First-principles data

Q: What does PBEsol + SOC give for Y3RhAu2In3 in P-62m?
A: The Tc with μ* = 0.10 is 0.85 K and the Tc with μ* = 0.16 is 0.22 K.

Task: estimate the DFT-r2SCAN result for NiInCr4S8 in F-43m.
Answer: E_form -0.95 eV per atom

Task: estimate the r2SCAN + SOC result for electron carriers in Ni2In-type BaH2.
Answer: thermoelectric power at 900 K and a carrier density of 1e+18 cm⁻³ -657 uV/K, thermoelectric power at 900 K and a carrier density of 1e+19 cm⁻³ -459 uV/K, thermoelectric power at 900 K and a carrier density of 1e+20 cm⁻³ -265 uV/K and thermoelectric power at 900 K and a carrier density of 1e+21 cm⁻³ -103 uV/K

Q: What does r2SCAN + SOC give for electron carriers in YCuMgTe3 in P21/m (remark: The undoped crystal's own electrons and holes change the coefficient by 10 μV/K or more up to 10¹⁸ per cm³ at 600 K and up to 10¹⁹ at 900 K, and the second set's often at heavier doping and lower temperature too. Those values hang on the gap, and on giving electrons and holes the same relaxation time. r2SCAN usually makes a gap too narrow. HSE06 gives these bands a gap of 0.88 eV)?
A: The maximum S²σ/τ at 300 K is 4.2 ×10¹⁰ W/(m K² s), the maximum S²σ/τ at 600 K is 12 ×10¹⁰ W/(m K² s) and the maximum S²σ/τ at 900 K is 22 ×10¹⁰ W/(m K² s).

Q: What does r2SCAN+U give for Al2CrO5 in C2/c (at 600 K)?
A: The κ_L ∥ a (within one 100 nm grain) is 5.0 W m-1 K-1, the intragrain lattice thermal conductivity along b for a grain size of 100 nm is 5.5 W m-1 K-1 and the single-grain lattice thermal conductivity κ_l (c axis, 100 nm grain) is 6.4 W m-1 K-1.

Q: What does DFT-r2SCAN give for BaMgF4 in Cmcm?
A: The E_form is -4.01 eV per atom.

Q: What does DFT-r2SCAN give for alpha-Na2MgPb?
A: The one-dimensional r.m.s. amplitude of vibration of sodium atoms at 0 K is 0.079 Å, the one-dimensional r.m.s. amplitude of vibration of magnesium atoms at 0 K is 0.069 Å and the one-dimensional r.m.s. amplitude of vibration of lead atoms at 0 K is 0.039 Å.

Q: What does HSE06 + SOC give for free holes in K2Pt in Fm-3m (remark: The holes are so heavy that they may hop rather than move in bands, which the calculation assumes)?
A: The thermoelectric power at 300 K and a carrier density of 1e+18 cm⁻³ is 824 uV/K, the thermoelectric power at 300 K and a carrier density of 1e+19 cm⁻³ is 626 uV/K, the thermoelectric power at 300 K and a carrier density of 1e+20 cm⁻³ is 428 uV/K and the thermoelectric power at 300 K and a carrier density of 1e+21 cm⁻³ is 233 uV/K.

Task: estimate the DFT-r2SCAN result for YFe4Al8 in I4/mmm.
Answer: maximum phonon wavenumber 409 1/cm, mean phonon frequency 248 1/cm, Debye temperature θ_D from the average phonon frequency 476 K, largest gap in the phonon spectrum 0 1/cm, zero-point energy 46.2 meV per atom and specific heat at constant volume at 298 K 0.541 kJ/(kg K)

Q: What does DFT-r2SCAN give for scheelite-type CaCrO4 (at 600 kelvin)?
A: The phonon thermal conductivity along the a axis is 2.2 W m-1 K-1, the lattice contribution to the b-axis thermal conductivity is 2.2 W m-1 K-1 and the lattice thermal conductivity along the c axis is 1.6 W m-1 K-1.

Q: What does r2SCAN+rVV10 give for PbICl in Pnma?
A: The energy above the ground-state hull is 0.0 meV per atom, the cohesive energy of the solid is 3.06 eV per atom, the density is 6.79 g/cm3 and the formation energy per atom including spin-orbit coupling is -1.000 eV per atom.

Q: What does r2SCAN and r2SCAN+rVV10 give for WO2F2 in Pmc21 (remark: has imaginary modes)?
A: The frequency of the highest polar LO mode is 1044 1/cm.